r2SCAN run on Ag substituting for Si at the coincidence interface of Si-terminated CoSi2(111) with β-Si3N4(0001), substituting for Si 2.3 Å from the interface plane, one solute atom per 0.49 nm², matched at 4:1 surface cells, rotated by 0°, Si3N4 strained by -1.2% and -1.2% (remark: not checked against measurements; an idealized interface, with no sites tried inside the Si3N4; depends on the coverage, as the cell is narrow) finished: E_seg relative to a substitutional site in bulk CoSi2 (negative if bound) = -0.56 eV
r2SCAN run on P on the Si sublattice at the coincidence interface of Si-terminated CoSi2(111) against bcc Ta(110), Si-site substitution (most open site), one solute atom every 1.22 nm², 5:8 lattice match of surface cells, rotated 24.7°, Ta under 0.5% and -1.5% strain (remark: not checked against measurements; an idealized interface, with no sites tried inside the Ta) finished: E_seg relative to a substitutional site in bulk CoSi2 (negative if bound) = -0.54 eV
RPBE run on Cu substituting for Co at the coincidence interface of Si-terminated CoSi2(111) with Ru(0001), one solute atom per 0.86 nm², matched at 7:13 surface cells, rotated by 5.2°, Ru strained by 2% and 2% (remark: not checked against measurements; an idealized interface, with no sites tried inside the Ru) finished: min E_seg vs. substitutional solute in bulk CoSi2 (E_seg < 0: segregation favored) = -0.33 eV
r2SCAN run on Mn replacing Si at the CoSi2(111)/w-AlN(000-1) coincidence interface (Si-terminated CoSi2, N-terminated AlN), substitutional on Si (1.0 Å from the interface plane, one solute per 1.10 nm²), 9:13 commensurate cells, misorientation 13.9°, AlN strains 0.7% and 0.7% (remark: not checked against measurements; an idealized interface, with no sites tried inside the AlN) finished: E_seg relative to a substitutional site in bulk CoSi2 (negative if bound) = -1.00 eV